r2SCAN gives an interstitial Ir in organosilicate glass (SiCOH) with a methyl-to-Si ratio of 1 (charge -1, mean over cells' lowest sites) (remark: the glass is a bond-switching model) a q_Bader(Ir) of -0.49 e and a net spin moment of 0.0 μ_B.
r2SCAN+rVV10 predicts that the ligand transfer F* + Al(C2H5)3 → C2H5* + AlF(C2H5)2, which hands C2H5 to a top In atom (originally bonded to 3 O and 3 F) on surface-fluorinated bixbyite In2O3(111) (F coverage: 3.4 atoms/nm²) (1.78 nm² cell) (remark: this method missed its lab check on barriers; a higher saddle may lie on the way; a lower path may exist; the barrier may be largely the molecule's release from another site) has an apparent activation barrier relative to the separated reactants of -0.66 eV and an E_TS − E_products(ads) of 2.12 eV.
r2SCAN predicts that an As dangling bond (backed by one Al, one Ga and one In) with added S near the interface of Al2O3 on As-terminated In0.5Ga0.5As(001) (0.8 Å into the In0.5Ga0.5As from interface 2, the lower As-terminated (001) face of In0.5Ga0.5As against Al2O3) (remark: one site in one model; the defect moves or rebonds away from this site; the site was built around H, so may be tight; a lower structure may be missing; the passivant also bonds to other atoms; a nearby site is lower; a lower state of another sort isn't counted; not checked against measurements) has an energy cost of removing the bound S as a free atom with E_F at mid-gap of In0.5Ga0.5As of 3.56 eV.
rev-vdW-DF2//r2SCAN+rVV10 gives the reaction O-H* + Si2Cl6 → O-Si(SiCl3)Cl2* + HCl (first ligand exchange; SiCl3 = trichlorosilyl) on Si(100)-(2×1) with one Si–OH and one Si–H on every dimer (same-side OH ordering along the row) (1.18 nm² cell) (remark: r2SCAN+rVV10 missed its lab check on barriers; a higher saddle may lie on the way; a lower path may exist) an energy barrier relative to the adsorbed reactants of 0.46 eV, a transition state energy E_TS referenced to the non-interacting reactants of -0.17 eV, a transition-state energy relative to the adsorbed products of 0.60 eV and an overall barrier for reaction and desorption, taken as the largest uphill energy difference from any earlier to any later state of 0.46 eV.
r2SCAN ΔSCF gives a Zn atom (with a share of the trapped electrons; neighbours O at 1.92 and 1.99 Å; nearest metal Zn at 2.43 Å; 4.69 Å from the defect) at interstitial H (charge -1; as a hydroxyl; nearest metals Zn at 2.5 Å, Zn at 2.5 Å, In at 2.7 Å, In at 2.9 Å and Zn at 3.0 Å) in amorphous In-Zn-O with In:Zn = 1:2 (remark: not checked against measurements; a learned potential made the glass; it may ionize in a larger cell; metals trap two of the electrons, and in HSE06 such forms are almost never as stable as charge +1; includes a lasting rearrangement of the glass; without the cell's charged background, about 0.2 eV higher per unit of positive charge) a Zn 2p BE shift vs. mean Zn BE of the defect-free film of 0.38 eV.
r2SCAN predicts that an In atom (neighbours O at 2.04, 2.13, 2.13, 2.16, 2.28 and 2.65 Å; nearest metal Ga at 2.93 Å; 6.49 Å from the defect) at an O vacancy holding one H (charge 0; as H on metal; the missing O was bonded to 3 In and 1 Zn; nearest metals Zn at 1.8 Å, In at 2.2 Å, In at 2.4 Å, In at 2.6 Å and Zn at 3.0 Å) in InGaZnO4 in the amorphous phase (remark: not checked against measurements; a learned potential made the glass; it may ionize in a larger cell; this method's Ga and In couplings were 30 to 70% too small in two measured radicals; the isotropic part lacks core polarization; this form is never the stable one in HSE06) has a ¹¹⁵In Fermi contact hyperfine coupling of 71.7 MHz, a ¹¹⁵In HFCC (smallest-magnitude principal component) of 70.4 MHz, a principal hyperfine parameter A_ii of ¹¹⁵In (second largest in magnitude) of 70.8 MHz and an A_max(¹¹⁵In) (hyperfine principal value of largest magnitude) of 73.9 MHz.
PBEsol on r2SCAN geometries predicts that solute Ru atoms in Mo3Si in Pm-3n, #223 (rich limits set by the pure elements or spontaneous vacancies, ignoring other compounds) (remark: the same calculation in r2SCAN missed its lab check; this route is in doubt) has an activation energy for Mo-vacancy-mediated diffusion at equilibrium under Mo-rich conditions, referenced to the most stable site of 4.99 eV and an activation energy for Mo-vacancy-mediated diffusion at equilibrium under Si-rich conditions, referenced to the most stable site of 4.39 eV.
r2SCAN gives silicon substituted for molybdenum at the (114)[1-10] symmetrical tilt grain boundary in C11b-structured MoSi2 (substituting on the most compressed Mo site, one antisite atom per 0.81 nm²) (remark: not checked against measurements) an energy of the segregated solute minus that of the solute on a substitutional site in bulk MoSi2 of -0.64 eV.
r2SCAN with HSE06 band edges gives a B_S center in Zn4SeS3 in P-43m, #215 (an ordered alloy, in the growth that favours it most, with chemical potentials relative to the elements of -0.04 eV for B and -1.97 eV for S) (remark: an unsure finite-size correction; not checked against measurements) an E_form at the VBM (q = +5) of 1.21 eV, an E_form at the VBM (q = +4) of 1.51 eV and an E_form at the VBM (q = -3) of 11.23 eV.
RPBE gives Sn substituting for Al at the Σ3 (111)[1-10] symmetric tilt grain boundary in NiAl with the CsCl structure (one solute atom per 0.57 nm²) (remark: not checked against measurements; the fracture surfaces are metastable) a free-surface minus interface segregation energy per solute atom (Rice-Wang, negative = embrittling), with the most stable site on either fracture surface of -1.33 eV.
binary-encounter-Bethe (BEB) theory on G0W0 levels//ωB97X-D3(BJ) predicts that gaseous TiClBr (name: bromochlorotitanium) (remark: not checked against measurements) has a Maxwellian-averaged ionization rate coefficient at an electron temperature of 2 eV of 4.1e-16 m³/s, a Maxwellian-averaged ionization rate coefficient at an electron temperature of 3 eV of 3.3e-15 m³/s, a Maxwellian-averaged ionization rate coefficient at an electron temperature of 5 eV of 2e-14 m³/s and a Maxwellian-averaged ionization rate coefficient at an electron temperature of 10 eV of 9.5e-14 m³/s.
rev-vdW-DF2 with spin-orbit coupling predicts that a bilayer of MoSSe (Se-Mo-S from the bottom) on MoSSe (S-Mo-Se from the bottom) in AbA BcB stacking (under a vertical pressure of 8 GPa, sites lettered from the bottom, anions in capitals) (remark: not checked against measurements) has a ΔE_VB at K (two highest valence bands) of 142 meV and a mean on-site electrostatic potential of the top layer with respect to that of the bottom layer of -98.2 mV.
r2SCAN-D4/SMD//B3LYP-D4 gives the aqueous reaction H3PO4 + Ga(OH)2(NHGaF2(H2O))(H2O) → P(O)(OH)2(OGaF2(H2O)) + Ga(OH)2(NH2)(H2O) (undissociated molecules at 1 mol/L in pure water, no explicit solvent) (remark: checked against only a few measurements) a Gibbs free energy of reaction at 25 °C of -30.1 kJ/mol.
rev-vdW-DF2 gives SiH3Cl_ad on the mixed Co–Si termination of CoSi(100) already covered by Si adatoms at an areal density of 13.7 nm⁻² (1.17 nm² cell) a q_ads (Bader) of -0.06 e, a Δφ on adsorption of 0.06 eV and a maximum harmonic vibrational wavenumber of the adsorbate of 2185 cm-1.
r2SCAN gives a Hf_La-H_i pair in hexagonal La2O3 in P-3m1, #164 (charge 0, at a 4-fold site of O, Cs symmetry, local vibrational mode: the 4th highest of 5, mostly of atoms other than the defect's H) (remark: its lab check passed, but had no case like this) a harmonic wavenumber ν̃ of 618 cm-1.
HSE06-D3(BJ)//r2SCAN+rVV10 gives the reaction Co(hfac)2* → Co(hfac)2(g) at the added Co atom (originally bonded to 4 Cl) on CoCl2 (10-14) with one CoCl2 unit added (1.49 nm² cell) (remark: not checked against measurements; another spin state is close in energy) a desorption energy (E_des) of the etch product of 1.08 eV.
ωB97M-V/C-PCM//B3LYP-D4 gives the aqueous cleavage of the Ge-O bond of Ge(GeH3)3-OH (a cluster model of germanium) by F⁻ (3 further explicit waters, etchant at 1 mol/L, associative path) (remark: this method missed its lab check; rough, as its top isn't a saddle) a log10 of the pseudo-first-order Eyring rate constant per bond in s⁻¹ at 25 °C and 1 mol/L etchant of -0.3.
r2SCAN predicts that an As_O center in ZnO (net spin 0 μB at charge +5 and 1 μB at charge +4, in a metastable form at charge +5) (remark: it has rearranged away from the named sites; one charge is never the lowest (negative U); the same atoms are lower as another defect; an unsure charge correction; one vibration describes it poorly; from an extrapolated curve; such values missed their lab check) has a Huang–Rhys factor on the q = +5 potential energy surface, starting from the q = +4 structure of 48 and a Huang–Rhys factor on the q = +4 potential energy surface, starting from the q = +5 structure of 86.
optB88-vdW//rev-vdW-DF2 predicts that the reaction 2 Ni(tmeda)Cl2(g) + 13/3 Al(CH3)3(g) → Ni2Al3(s) + 4/3 AlCl3(g) + 2 tmeda(g) + 13/4 C2H4(g) + 13/2 CH4(g) (tmeda: tetramethylethylenediamine) (remark: this method missed its lab check, putting depositions too far uphill) has an electronic energy of reaction of -6.31 eV, a thermodynamic driving force as ΔG of reaction at 200 °C, each gas at 1 bar of -9.77 eV, a thermodynamic driving force as ΔG of reaction at 300 °C, each gas at 1 bar of -10.45 eV and a thermodynamic driving force as ΔG of reaction at 400 °C, each gas at 1 bar of -11.10 eV.
r2SCAN predicts that an O atom (bonded to 2 In and 2 Ga; 2.67 Å from the defect) at an O vacancy (charge 0; the missing O was bonded to 2 In and 1 Ga; nearest metals Ga at 1.6 Å, In at 2.0 Å, In at 2.6 Å, In at 3.1 Å and In at 3.4 Å) in amorphous In-Ga-O with In:Ga = 2:1 (remark: not checked against measurements; a learned potential made the glass; with the core hole its sign may differ) has an initial-state O 1s core-level shift (CLS) from the mean O binding energy in the defect-free film of 0.52 eV and an O 1s binding energy shift without final-state effects, relative to the same atom in the absence of the defect of 0.00 eV.
harmonic transition-state theory on rev-vdW-DF2 predicts that isomerization of the cyclic adsorbate cyclo[CH(O)CHCHCHCH]* to ring-opened CHCHCHCHCHO* on Pt(111) (remark: this method missed its lab check on barriers) has a decadic logarithm of the forward rate coefficient in s⁻¹ at 200 °C of 5.0, a decadic logarithm of the forward rate coefficient in s⁻¹ at 300 °C of 6.6, a decadic logarithm of the forward rate coefficient in s⁻¹ at 400 °C of 7.6 and a log10 of the reverse rate coefficient in s⁻¹ at 300 °C of 3.6.
r2SCAN on r2SCAN+rVV10 geometries gives the reaction Y-O + HBr → Y-Br + H-O of one molecule with one Y-O bond in amorphous Y2O3 (lowest found in a search over such bonds) (remark: the same calculation in r2SCAN+rVV10 missed its lab check on reaction energies; a learned potential made the glass; the search is unsure in glasses with a metal; the attacked bond doesn't fully break; includes a lasting rearrangement of the glass) a reaction energy relative to the gas-phase molecule and the pristine glass (negative = exothermic) of -1.25 eV.
DD-RSH-CAM gives an Au_Si center in Si2CN4 in Aea2, #41 (remark: this charge state isn't settled) a shortest Au–N bond length, q = +4 of 1.98 Å, a magnitude of the Au displacement from its lattice site for defect charge +4 of 1.42 Å, a shortest Au–C bond length, q = +3 of 2.00 Å, a magnitude of the Au displacement from its lattice site for defect charge +3 of 1.15 Å, a shortest Au–C bond length, q = +2 of 1.99 Å and a magnitude of the Au displacement from its lattice site for defect charge +2 of 1.14 Å.
binary-encounter-Bethe (BEB) theory on G0W0 levels//ωB97X-D3(BJ) gives gaseous GaMe(SMe) (name: (methanethiolato)(methyl)gallium) (remark: not checked against measurements) a total electron ionization cross section at 50 eV of 13.8 Å², a total electron ionization cross section at 70 eV of 14.1 Å², a total electron ionization cross section at 100 eV of 13.4 Å², a total electron ionization cross section at 200 eV of 10.5 Å², a total electron ionization cross section at 500 eV of 6.24 Å² and a total electron ionization cross section at 1000 eV of 3.85 Å².